Relaxed structures from a DFT study of a Ge vacancy near the interface of SiO2 on relaxed Si0.25Ge0.75(001)

They can include metastable forms and reference structures, such as a clean host or a free molecule. Learned potentials proposed many of the starting structures, and made any amorphous part.

A periodic cell (Ge139H8O144Si132, charge -2), relaxed in HSE06:
423
Lattice="11.2212 11.2212 0 -11.2212 11.2212 0 0.0683 0.5976 30.4881" pbc="T T T"
H 2.687 19.695 0.004
O -0.588 5.439 0.139
O -0.625 16.804 0.143
O -0.073 0.339 0.347
O 5.348 9.275 0.448
O -7.58 11.175 0.379
O -0.073 11.532 0.373
Ge 1.687 7.383 0.523
O -5.813 9.306 0.461
O 3.573 11.115 0.465
Ge -4.485 12.399 0.494
Ge 6.676 12.383 0.527
Ge 1.653 18.735 0.594
Si -6.4 16.037 0.742
Si 4.787 16.059 0.743
Si -4.525 6.373 0.766
Si -1.12 10.364 0.849
Si 0.976 12.705 0.825
Si -4.531 17.613 0.761
Si 0.992 1.48 0.859
Si 10.093 10.421 0.875
Si -1.574 15.742 0.923
Si -1.562 4.409 0.952
Si -5.327 8.378 1.73
Si 5.866 8.377 1.727
Si -8.405 11.573 1.788
Si 2.761 11.6 1.837
Ge 2.908 5.766 1.9
Ge -5.503 14.152 1.928
Ge 5.66 14.158 1.931
Ge 2.901 17.065 1.894
Ge 0.109 8.624 1.975
Ge -2.855 11.406 2.051
Ge 8.359 11.458 2.094
Ge -0.154 14.274 2.118
Ge 0.14 20.019 2.119
Ge -0.205 2.907 2.259
Ge -2.883 5.728 2.337
Ge -2.881 17.016 2.347
Ge 1.464 4.34 3.35
Ge -6.922 7.287 3.296
Ge 4.285 7.255 3.282
Ge -4.155 9.818 3.334
Ge 7.054 9.814 3.305
Ge 1.587 10.018 3.321
Ge -7.034 12.848 3.299
Ge 4.165 12.839 3.342
Ge -1.346 7.254 3.439
Ge 1.455 15.656 3.353
Ge -9.585 10.255 3.478
Ge -1.502 12.835 3.524
Ge -1.367 18.567 3.454
Ge -4.183 15.433 3.582
Ge 7.036 15.378 3.586
Ge 9.806 12.57 3.79
Si -8.294 8.666 4.744
Ge -5.633 11.315 4.672
Ge 5.598 11.314 4.683
Ge 0.046 11.364 4.744
Si 2.825 2.946 4.782
Ge -5.632 5.746 4.766
Ge 0.041 5.745 4.778
Ge 5.565 5.747 4.786
Si -2.733 8.601 4.833
Si 2.911 8.612 4.756
Si 2.824 14.247 4.767
Ge 0.03 17.058 4.785
Si 8.466 8.668 4.865
Si -2.771 2.895 4.984
Si -2.773 14.178 4.995
Ge -9.903 12.51 5.77
Ge 9.959 10.246 5.939
Si 4.167 4.348 6.144
Ge -4.141 7.145 6.145
Ge 1.471 7.203 6.119
Ge 7.055 7.181 6.126
Si 4.231 9.979 6.143
Ge 1.437 12.826 6.136
Ge 1.448 18.531 6.136
Si -1.349 4.33 6.195
Si -6.961 9.97 6.162
Si -1.354 9.981 6.163
Ge -4.222 12.713 6.175
Ge 6.972 12.726 6.211
Si -1.354 15.629 6.194
Si 4.167 15.623 6.163
Ge 0.093 2.831 7.409
Ge -5.563 8.588 7.532
Ge 5.623 8.593 7.533
Ge -8.415 11.396 7.451
Ge 2.849 11.38 7.541
Ge -5.632 14.192 7.537
Ge 5.562 14.208 7.546
Ge 2.803 17.038 7.542
Si -0.012 19.936 7.458
Ge -2.737 5.735 7.566
Ge 2.821 5.746 7.552
Ge 0.03 8.588 7.554
Ge -2.75 11.35 7.568
Ge 8.453 11.334 7.559
Ge 0.03 14.224 7.564
Ge -2.755 17.019 7.566
Ge -1.384 1.588 8.935
Ge 1.416 4.28 8.918
Ge -1.353 18.507 8.916
Ge 1.438 21.186 8.918
Ge -6.997 7.211 8.962
Ge -1.39 7.187 8.994
Ge 4.209 7.191 8.957
Ge -4.152 9.948 8.988
Ge 1.455 9.971 8.989
Ge 7.044 9.96 8.981
Ge -7.045 12.792 8.956
Ge -1.38 12.81 8.979
Ge 4.192 12.817 9.007
Ge -4.161 15.566 8.963
Ge 1.445 15.605 8.99
Ge 7.051 15.553 8.974
Ge 0.007 5.701 10.349
Si -2.74 2.966 10.361
Si -2.781 8.584 10.39
Si 2.854 8.579 10.384
Ge -5.592 11.385 10.361
Ge 0.026 11.383 10.398
Ge 5.632 11.383 10.387
Si -8.383 14.208 10.368
Si -2.753 14.2 10.373
Si 2.833 14.229 10.397
Ge -5.611 16.979 10.356
Ge -0.016 17.006 10.353
Ge 5.611 16.983 10.358
Si -2.783 19.82 10.364
Si 2.838 19.823 10.356
Ge 0.022 22.598 10.355
Ge 1.446 7.131 11.724
Si -6.989 9.971 11.718
Si -1.409 9.965 11.723
Si 4.235 9.968 11.736
Si -7.014 15.587 11.734
Si -1.397 15.576 11.742
Ge -4.187 18.407 11.743
Ge 1.451 18.386 11.731
Si -1.408 21.196 11.704
Si -1.4 4.331 11.753
Ge -4.197 7.184 11.761
Ge -9.769 12.823 11.763
Ge -4.147 12.819 11.763
Ge 1.453 12.84 11.791
Ge 7.087 12.819 11.766
Si 4.215 15.599 11.751
Ge -2.794 5.726 13.129
Ge -0.037 8.536 13.061
Ge -8.316 11.388 13.125
Ge 2.905 11.386 13.136
Ge -5.572 14.279 13.138
Ge 5.659 14.279 13.139
Ge -2.799 16.95 13.127
Ge -0.043 19.776 13.062
Ge 0.018 3.006 13.194
Ge 2.828 5.711 13.186
Ge -5.646 8.586 13.17
Ge 5.587 8.579 13.168
Ge -2.739 11.367 13.162
Ge 8.49 11.363 13.162
Ge 0.01 14.249 13.199
Ge 2.825 16.946 13.187
Ge 1.394 9.95 14.397
Ge 1.395 21.18 14.398
Ge -1.388 7.099 14.536
Ge -1.387 18.322 14.531
Ge 4.13 7.199 14.615
Ge -4.135 9.923 14.562
Ge 7.094 9.917 14.56
Ge -6.885 12.829 14.557
Ge -1.384 12.825 14.613
Ge 4.343 12.829 14.558
Ge 9.842 12.82 14.617
Ge 4.127 18.426 14.622
Ge 1.445 4.341 14.706
Ge 1.449 15.571 14.708
Ge -4.225 15.68 14.661
Ge 7.001 15.68 14.664
Si -2.712 8.534 15.924
Si 2.652 8.602 15.914
Ge 0.093 11.347 15.923
Si -2.713 19.746 15.927
Si 2.649 19.827 15.917
Ge 0.093 22.568 15.93
Ge -5.462 11.374 15.981
Ge 5.764 11.367 15.977
Si -8.332 14.098 16.024
Si 2.893 14.099 16.021
Si -2.799 14.237 15.973
Si 8.428 14.238 15.974
Ge 0.011 5.822 16.116
Ge 5.564 5.931 16.122
Ge 0.011 17.046 16.114
Ge 5.566 17.15 16.12
Ge -7.452 10.384 17.016
Ge 3.773 10.381 17.012
Si -0.91 9.528 17.099
Si -9.174 12.093 17.105
Si 2.051 12.091 17.098
Si -0.91 20.741 17.094
Si 0.817 7.837 17.251
Si -4.008 12.781 17.338
Si 7.217 12.776 17.33
Si 0.817 19.058 17.254
Si -4.16 7.389 17.412
Si 7.06 7.385 17.423
Si -6.953 15.523 17.358
Si 4.271 15.521 17.358
Ge -1.316 4.207 17.471
Ge -1.313 15.425 17.461
H -0.298 3.169 17.966
H -0.296 14.384 17.951
O -2.819 12.154 18.319
O 8.414 12.152 18.304
O -3.466 6.287 18.377
O -4.731 8.546 18.449
O -3.477 17.487 18.376
O 3.309 5.075 18.49
O 6.502 8.534 18.475
H -7.258 10.031 18.489
H 3.967 10.029 18.486
Si -5.682 13.899 18.522
Si 5.543 13.893 18.516
O 3.308 16.292 18.489
O -1.319 9.983 18.636
O -1.333 21.185 18.63
O -9.365 12.049 18.767
O 1.859 12.045 18.76
O 1.005 7.704 18.905
O -6.862 12.834 18.944
O 4.36 12.834 18.947
O 1.003 18.924 18.909
Si -2.339 5.495 19.214
Si -2.338 16.704 19.206
Si -2.214 11.099 19.384
Si 9.01 11.095 19.372
O 0.899 16.432 19.626
O 0.912 5.219 19.65
Si -8.288 12.814 19.701
Si 2.931 12.812 19.698
Si 2.391 15.847 19.744
Si 2.403 4.63 19.754
O -1.273 6.583 19.791
O -1.28 17.803 19.777
O 2.296 3.051 19.863
Si -4.565 9.154 19.939
O 2.291 14.268 19.858
O -5.049 14.412 19.924
O 6.194 14.402 19.91
Si 0.328 6.694 19.971
Si 6.663 9.163 19.958
O -3.504 10.363 20.037
O 7.711 10.384 20.034
Si 0.32 17.906 19.964
O -3.083 4.818 20.495
O -6.005 9.693 20.483
O 5.217 9.694 20.491
O -1.271 11.844 20.497
O 9.971 11.827 20.476
O -3.07 16.019 20.489
O -4.084 7.998 20.984
O 7.161 8.037 21.027
Si -4.516 15.486 20.98
Si 6.697 15.481 20.975
O 3.013 5.135 21.148
O 2.981 16.363 21.143
O 5.575 16.643 21.054
O -5.613 16.67 21.068
O -8.018 12.215 21.161
O 3.194 12.216 21.161
O 3.982 7.523 21.287
O 3.976 18.742 21.276
O 0.675 7.131 21.483
O 0.661 18.32 21.483
Si 4.239 5.988 21.713
Si -6.789 9.002 21.729
Si 4.426 9.008 21.736
Si 4.217 17.205 21.704
Si 10.579 11.469 21.945
Si -0.655 11.487 21.964
O -8.073 9.846 22.203
O 3.131 9.844 22.192
O -1.134 9.969 22.197
O -10.253 11.474 22.171
O 0.958 11.487 22.177
O -1.123 21.175 22.193
Si -8.646 11.361 22.365
Si 2.565 11.361 22.363
O -4.367 14.719 22.381
O 6.846 14.708 22.372
Si -4.283 7.988 22.592
Si 6.944 8.04 22.634
O -5.669 8.795 22.907
O 5.536 8.816 22.925
O 9.927 12.462 23.032
O -4.328 6.479 23.147
Si 0.512 6.882 23.066
O -1.293 12.472 23.07
Si 0.486 18.077 23.066
O -4.293 17.749 23.183
O 4.221 5.828 23.32
O -3.061 8.672 23.339
O 4.195 17.053 23.311
O -0.195 5.469 23.389
O 8.133 8.77 23.4
O -0.196 16.654 23.407
Si -1.546 9.131 23.498
Si -1.541 20.367 23.513
O -0.465 7.978 23.708
O -0.527 19.151 23.686
O 1.931 6.975 23.814
O -8.114 11.896 23.796
O 3.104 11.881 23.797
O 1.903 18.202 23.82
Si -4.647 14.291 23.905
Si 6.576 14.266 23.893
O 5.212 13.43 24.049
O -6.009 13.45 24.057
O 7.736 13.238 24.332
O -1.334 3.444 24.388
Si -1.877 13.167 24.407
Si 9.344 13.171 24.358
O -3.481 13.277 24.356
Si 3.216 6.295 24.502
O -1.285 14.641 24.501
Si 3.194 17.519 24.497
Si -4.053 5.917 24.645
Si -1.08 4.991 24.656
Si -1.06 16.205 24.701
Si -4.041 17.157 24.673
O -2.455 5.822 24.817
O -1.565 10.017 24.807
O 6.56 15.637 24.774
O -4.676 15.666 24.776
O -1.451 21.251 24.82
Si -7.125 12.61 24.869
Si 4.095 12.598 24.865
O -2.447 17.018 24.851
O 2.82 5.007 25.372
O 3.943 7.386 25.438
O 2.806 16.223 25.359
O 3.927 18.601 25.439
O -4.7 6.985 25.685
O 6.535 7 25.721
O 9.794 12.419 25.714
O -8.002 13.667 25.705
O 3.219 13.664 25.689
O -1.477 12.372 25.757
O -6.453 11.572 25.928
O 4.759 11.572 25.941
O -0.26 5.178 26.022
Si -1.025 10.85 26.036
Si 10.263 10.91 26.039
O -0.223 16.457 26.049
O 0.591 10.763 26.127
O 0.655 22.061 26.161
Si 3.245 3.875 26.437
Si -6.029 7.588 26.428
Si 5.191 7.597 26.447
Si 3.234 15.093 26.42
O -5.991 9.155 26.839
O 5.206 9.162 26.87
O -6.536 15.412 27.088
O 4.663 15.418 27.09
Si -6.68 10.585 27.213
Si 4.5 10.59 27.224
O -1.644 10.202 27.38
O 9.617 10.311 27.392
O -8.284 10.449 27.401
O 2.891 10.456 27.362
Si 1.402 11.022 27.512
Si -0.488 5.08 27.613
Si -9.759 11.052 27.555
O 2.195 15.041 27.624
Si -0.46 16.358 27.64
O 2.221 3.849 27.656
O 5.007 6.713 27.785
O 1.277 12.595 27.813
O 5.029 17.933 27.775
O -9.831 12.617 27.889
O -1.992 5.56 27.982
O -1.966 16.854 27.98
O -0.254 3.553 28.132
O -0.267 14.819 28.155
Si -5.957 16.393 28.231
Si 5.25 16.392 28.237
O 0.58 6.098 28.286
O -4.389 16.015 28.333
O 0.618 17.351 28.338
Si 1.202 2.891 28.443
Si 1.167 14.088 28.398
O 6.805 15.972 28.366
O -6.103 11.156 28.627
Si -0.917 9.704 28.739
O 0.637 10.195 28.673
O 5.022 11.168 28.657
Si -0.892 20.991 28.744
O 0.669 21.457 28.7
O -0.855 19.393 28.897
O -0.881 8.117 28.972
Si -3.142 5.407 29.109
Si -3.133 16.692 29.087
Si 0.19 7.027 29.564
Si 0.208 18.345 29.567
H -3.701 13.535 29.745
H 7.4 13.527 29.748
O -6.668 16.201 29.662
O 4.518 16.227 29.662
O -3.68 6.808 29.766
O -3.692 18.079 29.754
O 1.53 2.912 30.01
O -1.714 10.393 29.951
O 9.527 10.395 29.983
O 1.558 14.048 29.952
O -2.546 4.445 30.284
Si -6.061 11.346 30.27
Si 5.094 11.333 30.304
O -2.537 15.735 30.265
H 2.741 8.994 30.429

A periodic cell (Ge139H8O144Si132, charge -3, net moment 1 μB), relaxed in HSE06:
423
Lattice="11.2212 11.2212 0 -11.2212 11.2212 0 0.0683 0.5976 30.4881" pbc="T T T"
O -0.618 5.512 0.116
O -0.626 16.776 0.111
O -0.072 0.346 0.349
O -7.592 11.171 0.358
O -0.063 11.534 0.374
Ge 1.692 7.42 0.51
O -5.818 9.301 0.454
O 5.381 9.276 0.464
O 3.624 11.136 0.468
Ge -4.504 12.402 0.494
Ge 6.768 12.358 0.595
Ge 1.663 18.697 0.578
Si -6.396 16.049 0.745
Si 4.807 16.035 0.744
Si -4.527 6.374 0.761
Si -1.119 10.373 0.85
Si 0.99 12.703 0.831
Si -4.514 17.611 0.768
Si 1.014 1.47 0.859
Si -1.552 4.447 0.931
Si 10.127 10.406 0.899
Si -1.571 15.726 0.913
Si -5.341 8.372 1.727
Si 5.918 8.388 1.745
Si -8.425 11.501 1.793
Si 2.791 11.607 1.834
Ge 2.926 5.817 1.889
Ge -5.536 14.145 1.934
Ge 5.699 14.147 1.942
Ge 2.914 17.035 1.883
Ge 0.107 8.635 1.977
Ge -2.866 11.408 2.044
Ge -0.149 14.265 2.122
Ge 0.181 19.986 2.105
Ge -0.172 2.973 2.197
Ge 8.474 11.467 2.207
Ge -2.884 5.735 2.334
Ge -2.871 16.996 2.35
Ge 1.475 4.393 3.316
Ge -6.928 7.266 3.296
Ge 4.314 7.277 3.287
Ge -4.175 9.824 3.328
Ge 7.115 9.812 3.346
Ge 1.598 10.026 3.317
Ge -7.086 12.835 3.287
Ge 4.191 12.835 3.349
Ge -1.354 7.266 3.44
Ge 1.462 15.644 3.356
Ge -1.357 18.557 3.445
Ge -9.652 10.269 3.514
Ge -1.509 12.83 3.521
Ge -4.196 15.421 3.576
Ge 7.057 15.379 3.599
Ge -1.211 1.465 3.857
Si -8.323 8.649 4.702
Ge -5.668 11.318 4.663
Ge 5.628 11.311 4.69
Ge 0.045 11.364 4.741
Si 2.768 2.952 4.759
Ge -5.631 5.736 4.761
Ge 5.551 5.729 4.79
Ge 0.038 5.761 4.776
Si -2.751 8.611 4.829
Si 2.924 8.624 4.757
Si 2.835 14.236 4.768
Ge 0.03 17.044 4.785
Si 8.5 8.633 4.911
Si -2.724 2.918 4.984
Si -2.787 14.168 4.994
Ge 1.119 1.366 5.681
Ge 10.065 10.171 5.941
Si 4.132 4.331 6.13
Ge -4.172 7.166 6.143
Ge 1.472 7.216 6.114
Si -7.019 9.97 6.131
Si 4.248 9.982 6.146
Ge 1.441 12.82 6.136
Ge -4.17 18.374 6.125
Ge 1.45 18.512 6.139
Si -1.364 4.379 6.221
Si -1.364 9.985 6.159
Ge -4.246 12.704 6.167
Ge 7.033 12.71 6.201
Si -1.361 15.616 6.19
Si 4.182 15.605 6.166
Ge 0.075 2.886 7.435
Ge -8.541 11.398 7.36
Ge 2.814 5.751 7.55
Ge -5.607 8.61 7.519
Ge 5.635 8.586 7.534
Ge 8.508 11.283 7.53
Ge 2.856 11.378 7.542
Ge -5.668 14.175 7.526
Ge 5.594 14.185 7.532
Ge 2.805 17.017 7.537
Si -0.043 19.858 7.492
Ge -2.762 5.773 7.572
Ge 0.025 8.595 7.551
Ge -2.767 11.349 7.563
Ge 0.025 14.214 7.561
Ge -2.771 16.988 7.573
Ge -1.395 1.589 8.925
Ge 1.402 4.31 8.936
Ge -7.122 12.768 8.901
Ge -1.366 18.451 8.946
Ge 1.406 21.163 8.902
Ge -7.011 7.206 8.956
Ge -1.403 7.207 9
Ge 4.208 7.193 8.953
Ge -4.178 9.95 8.979
Ge 1.454 9.972 8.988
Ge 7.062 9.962 8.971
Ge -1.392 12.803 8.975
Ge 4.206 12.813 9.002
Ge -4.187 15.54 8.958
Ge 1.443 15.591 8.99
Ge 7.05 15.555 8.972
Ge -5.638 11.388 10.331
Si 2.822 19.82 10.347
Ge 0.009 22.593 10.343
Ge -0.008 5.721 10.36
Si -2.8 8.596 10.39
Si 2.848 8.577 10.383
Ge 0.018 11.38 10.396
Ge 5.636 11.37 10.383
Si -8.4 14.206 10.357
Si -2.771 14.186 10.372
Si 2.837 14.219 10.392
Si 8.475 14.182 10.359
Ge -5.621 16.971 10.353
Ge -0.025 16.969 10.373
Ge 5.601 16.981 10.352
Si -2.79 19.804 10.364
Ge 1.436 7.141 11.731
Si -7.004 9.964 11.71
Si -1.422 9.969 11.724
Si 4.231 9.964 11.735
Ge -4.177 12.807 11.748
Si -7.026 15.579 11.727
Si 4.208 15.597 11.749
Ge -4.197 18.398 11.743
Ge 1.44 18.378 11.727
Si -1.417 21.189 11.698
Si -1.41 4.33 11.751
Ge -4.207 7.181 11.757
Ge -9.782 12.817 11.752
Ge 1.451 12.834 11.787
Ge 7.078 12.818 11.765
Si -1.41 15.55 11.754
Ge -2.805 5.723 13.127
Ge -0.049 8.542 13.066
Ge -8.327 11.385 13.117
Ge 2.9 11.381 13.136
Ge -5.583 14.275 13.133
Ge 5.649 14.276 13.14
Ge -2.807 16.942 13.127
Ge -0.05 19.773 13.058
Ge 0.01 3.002 13.188
Ge 2.819 5.708 13.181
Ge -5.657 8.583 13.164
Ge 5.579 8.572 13.168
Ge -2.759 11.366 13.157
Ge 8.482 11.358 13.156
Ge 0.004 14.232 13.205
Ge 2.816 16.943 13.185
Ge 1.384 9.953 14.401
Ge 1.388 21.177 14.394
Ge -1.398 7.095 14.533
Ge -1.394 18.319 14.527
Ge 4.121 7.194 14.614
Ge -4.145 9.915 14.559
Ge 7.085 9.914 14.558
Ge -6.894 12.823 14.553
Ge -1.396 12.816 14.615
Ge 4.333 12.827 14.56
Ge 9.834 12.816 14.611
Ge 4.12 18.423 14.62
Ge 1.438 4.336 14.701
Ge 1.441 15.565 14.708
Ge -4.234 15.675 14.66
Ge 6.991 15.678 14.665
Si -2.721 8.527 15.925
Si 2.644 8.598 15.913
Ge 0.082 11.343 15.931
Si -2.719 19.745 15.925
Si 2.643 19.826 15.914
Ge 0.088 22.567 15.926
Ge -5.47 11.369 15.978
Ge 5.756 11.364 15.978
Si -8.337 14.096 16.022
Si 2.883 14.096 16.026
Si -2.806 14.234 15.973
Si 8.42 14.232 15.971
Ge 0.005 5.817 16.11
Ge 5.557 5.927 16.122
Ge 0.004 17.044 16.111
Ge 5.558 17.151 16.123
Ge -7.46 10.382 17.017
Ge 3.763 10.377 17.015
Si -0.916 9.517 17.097
Si -9.18 12.093 17.103
Si 2.041 12.088 17.106
Si -0.915 20.741 17.091
Si 0.811 7.83 17.249
Si 0.811 19.056 17.25
Si -4.011 12.773 17.334
Si 7.21 12.773 17.331
Si -4.166 7.385 17.419
Si 7.055 7.384 17.42
Si -6.957 15.518 17.359
Si 4.263 15.52 17.36
Ge -1.321 4.203 17.464
Ge -1.32 15.426 17.461
H -0.304 3.166 17.964
H -0.303 14.387 17.959
O -2.818 12.146 18.313
O 8.404 12.151 18.313
O -3.475 6.28 18.384
O -3.48 17.493 18.381
O 3.306 5.064 18.498
O -4.728 8.543 18.463
O 6.497 8.536 18.472
H -7.266 10.03 18.491
H 3.956 10.024 18.489
Si -5.681 13.894 18.519
Si 5.538 13.893 18.517
O 3.303 16.291 18.496
O -1.33 9.965 18.636
O -1.332 21.188 18.63
O 1.854 12.044 18.77
O -9.371 12.055 18.767
O 1.003 7.696 18.904
O -6.865 12.834 18.948
O 1 18.924 18.906
O 4.355 12.835 18.953
Si -2.34 5.487 19.209
Si -2.341 16.707 19.206
Si -2.213 11.094 19.378
Si 9.009 11.094 19.375
O 0.906 5.211 19.653
Si -8.291 12.811 19.703
Si 2.927 12.813 19.704
O 0.9 16.438 19.651
Si 2.398 4.626 19.761
O -1.277 6.578 19.788
Si 2.391 15.848 19.755
O -1.282 17.804 19.782
O 2.298 3.047 19.887
Si -4.56 9.157 19.949
O 2.285 14.269 19.868
O -5.039 14.404 19.919
O 6.19 14.399 19.913
Si 0.323 6.688 19.968
Si 6.664 9.159 19.954
O -3.505 10.371 20.044
O 7.717 10.375 20.04
Si 0.317 17.915 19.968
O -3.076 4.805 20.494
O -6.002 9.692 20.494
O 5.221 9.696 20.494
O -1.256 11.837 20.482
O 9.968 11.826 20.482
O -3.074 16.024 20.492
O -4.071 8.01 21.001
O 7.157 8.024 21.019
Si -4.517 15.48 20.978
Si 6.703 15.476 20.975
O 5.589 16.645 21.057
O -5.625 16.653 21.065
O 2.999 5.147 21.154
O -8.019 12.2 21.158
O 3.195 12.218 21.168
O 2.993 16.36 21.151
O 3.992 7.524 21.292
O 3.985 18.739 21.285
O 0.668 7.129 21.481
O 0.655 18.353 21.483
Si 4.235 5.987 21.717
Si -6.785 9 21.739
Si 4.437 9.009 21.74
Si 4.23 17.201 21.709
Si -0.648 11.481 21.951
Si 10.576 11.472 21.951
O -8.073 9.838 22.212
O 3.143 9.845 22.201
O -1.136 9.965 22.186
O -10.254 11.464 22.172
O 0.964 11.476 22.184
O -1.139 21.185 22.209
Si -8.648 11.354 22.367
Si 2.572 11.36 22.372
O -4.364 14.713 22.378
O 6.851 14.704 22.374
Si -4.274 8 22.608
Si 6.948 8.02 22.626
O -5.667 8.797 22.919
O 5.552 8.817 22.925
O -1.292 12.476 23.043
O 9.939 12.473 23.039
Si 0.509 6.883 23.065
Si 0.499 18.104 23.068
O -4.311 6.488 23.157
O -4.314 17.728 23.172
O 4.218 5.829 23.324
O 4.216 17.044 23.316
O -0.193 5.469 23.395
O -3.062 8.695 23.364
O 8.154 8.714 23.394
O -0.206 16.69 23.395
Si -1.539 9.142 23.499
Si -1.539 20.37 23.529
O -0.47 7.979 23.705
O -0.476 19.197 23.718
O 1.93 6.984 23.81
O -8.117 11.897 23.795
O 3.115 11.881 23.805
O 1.925 18.197 23.805
Si -4.641 14.28 23.902
Si 6.584 14.267 23.898
O -6.004 13.44 24.049
O 5.216 13.437 24.057
O 7.741 13.235 24.335
O -3.477 13.26 24.349
O -1.338 3.45 24.399
Si -1.87 13.177 24.378
Si 9.35 13.173 24.368
O -1.31 14.665 24.433
Si 3.212 6.303 24.504
Si 3.207 17.512 24.495
Si -1.072 4.995 24.667
Si -4.041 5.922 24.655
Si -1.071 16.22 24.68
Si -4.049 17.153 24.667
O -2.444 5.831 24.831
O -1.527 10.046 24.797
O 6.576 15.64 24.774
O -4.665 15.654 24.777
O -2.452 17.04 24.841
O -1.512 21.261 24.836
Si -7.124 12.609 24.866
Si 4.103 12.601 24.876
O 2.815 5.016 25.372
O 3.938 7.398 25.437
O 2.808 16.218 25.354
O 3.933 18.595 25.439
O -4.696 6.985 25.693
O 6.525 6.998 25.71
O -1.43 12.407 25.729
O 9.802 12.422 25.723
O -7.994 13.677 25.693
O 3.22 13.664 25.696
O -6.455 11.571 25.925
O -0.244 5.176 26.027
Si -0.987 10.884 26.024
O 4.777 11.583 25.952
O -0.236 16.433 26.033
O 0.628 10.783 26.124
Si 10.244 10.904 26.052
O 0.636 22.023 26.154
Si 3.244 3.881 26.434
Si -6.028 7.585 26.435
Si 5.19 7.604 26.445
Si 3.242 15.095 26.423
O -5.998 9.154 26.836
O 5.217 9.17 26.869
O -6.54 15.424 27.085
O 4.676 15.42 27.079
Si -6.687 10.585 27.211
Si 4.528 10.603 27.242
O -1.622 10.259 27.369
O 9.604 10.318 27.412
O -8.293 10.452 27.388
O 2.918 10.476 27.384
Si -9.773 11.045 27.544
Si 1.428 11.044 27.516
O 2.216 3.843 27.646
Si -0.475 5.09 27.62
O 2.209 15.059 27.633
Si -0.468 16.355 27.627
O 5.007 6.722 27.782
O -9.86 12.618 27.839
O 1.3 12.617 27.807
O 5.025 17.93 27.778
O -1.98 5.581 27.971
O -1.976 16.844 27.966
O -0.25 3.566 28.149
O -0.259 14.822 28.152
Si -5.96 16.402 28.233
Si 5.263 16.387 28.234
O 0.597 6.109 28.285
O -4.394 16.018 28.329
O 6.823 15.984 28.341
O 0.607 17.362 28.301
Si 1.201 2.88 28.436
Si 1.179 14.104 28.405
O -6.105 11.153 28.619
Si -0.903 9.739 28.725
O 0.652 10.227 28.672
O 5.069 11.173 28.67
O 0.664 21.465 28.703
Si -0.898 20.997 28.765
O -0.862 8.147 28.912
O -0.857 19.398 28.905
Si -3.133 5.427 29.097
Si -3.133 16.687 29.085
Si 0.198 7.065 29.542
Si 0.211 18.336 29.554
H -3.724 13.54 29.743
O -6.67 16.216 29.663
O 4.542 16.201 29.659
O -3.684 6.821 29.754
H 7.489 13.506 29.814
O -3.683 18.075 29.753
O -1.705 10.403 29.945
O 1.565 2.87 29.99
O 9.526 10.404 30.005
O 1.564 14.057 29.958
O -2.535 4.467 30.269
Si -6.071 11.342 30.268
Si 5.152 11.341 30.325
O -2.539 15.721 30.256
H 2.728 9.049 30.416
H 2.766 20.251 30.468
